DFT results

crystal	theory	valence offset (film less substrate) [eV]	conduction offset (film less substrate) [eV]
GaAs(110) [F-43m]/IrP3(110) [Im-3] stack	r²SCAN+rVV10 with HSE06 band edges	-0.904	-0.293